crystal; case; method; shortest bond from adsorbate I to surface Ru [Å]
I(ads) on Ru(0001) precovered by 1,3-cyclohexadiene at 1.9 molecules per nm²; 1.59 nm² cell, chd: 1,3-cyclohexadiene; rev-vdW-DF2; 2.75